TaRuNiCu in Pmmm, -0.8% biaxial strain parallel to (001) by GGA-PBEsol → calculated bandgap 0.00 eV